## amorphous SiO<sub>2</sub> with 4.1 OH per 100 Å² of surface, reaction [C8H11O2Si]* + Mo(CO)6 → [C8H11O2Si]Mo(CO)5* + CO at a full inhibitor layer of trimethoxy(phenyl)silane (bound by SiPh(OMe)3 + H* → SiC8H11O2* + CH4O; 2.1 per nm²), less one molecule per cell,, 1.45 nm² periodic slab, gas held at 10 Pa
transition-state theory on HSE06-D3(BJ)//r2SCAN+rVV10 results
remark: not checked against measurements; one patch of a glass that a learned potential made; the reference layer relaxed to a lower form; the slab has a lower form; with estimated vibrations
log10 of the net rate per site in s⁻¹, ignoring competing reactions (150 °C): -12.3
log10 of the net rate per site in s⁻¹, ignoring competing reactions (250 °C): -10.0
log10 of the net rate per site in s⁻¹, ignoring competing reactions (350 °C): -8.4

## OH/NH-covered β-Si<sub>3</sub>N<sub>4</sub>(0001), with 6.0 OH nm⁻² and 6.0 NH nm⁻², reaction O-H* + HfCp(NMe2)3 → O-Hf(NMe2)3* + CpH (HfCp(NMe2)3 = (cyclopentadienyl)tris(dimethylamido)hafnium), 1.50 nm² periodic slab, gas held at 10 Pa
transition-state theory on r2SCAN+rVV10 results
remark: this method missed its lab check on sticking probabilities; an approximate top, which may be no true saddle; the slab has a lower form; with estimated vibrations
log10 of the net rate per site in s⁻¹, ignoring competing reactions (150 °C): -7.7
log10 of the net rate per site in s⁻¹, ignoring competing reactions (250 °C): -7.1
log10 of the net rate per site in s⁻¹, ignoring competing reactions (350 °C): -6.6
log10 of the net rate per site in s⁻¹, ignoring competing reactions (450 °C): -6.2

## Ru (0001), bare, reaction Ru(dmbd)(CO)3 → Ru(dmbd)(CO)2* + CO* (Ru(dmbd)(CO)3 = tricarbonyl(2,3-dimethylbutadiene)ruthenium) at a full inhibitor layer of acetylacetone (enol) (bound by Hacac → C5H7O2* + ½ H2; 2.5 per nm²), 1.57 nm² periodic slab, gas held at 10 Pa
transition-state theory on optB88-vdW//r2SCAN+rVV10 results
remark: not checked against measurements; from a constrained structure, not a true saddle; the inhibitors move aside, over an unknown barrier; the top may be a constrained point on the way into the layer; with estimated vibrations
log10 of the net rate per site in s⁻¹, ignoring competing reactions (150 °C): -13.1
log10 of the net rate per site in s⁻¹, ignoring competing reactions (250 °C): -11.1
log10 of the net rate per site in s⁻¹, ignoring competing reactions (350 °C): -9.7

## W (110), bare, reaction AlCl3 → AlCl2* + Cl* at a full inhibitor layer of aniline (bound by aniline → C6H6N* + ½ H2; 2.0 per nm²), 1.48 nm² periodic slab, gas held at 10 Pa
transition-state theory on optB88-vdW//r2SCAN+rVV10 results
remark: not checked against measurements; the product can fall back, so it assumes a further step that takes 1 s; with estimated vibrations
log10 of the net rate per site in s⁻¹, ignoring competing reactions (150 °C): 1.3
log10 of the net rate per site in s⁻¹, ignoring competing reactions (250 °C): 1.1
log10 of the net rate per site in s⁻¹, ignoring competing reactions (350 °C): 0.9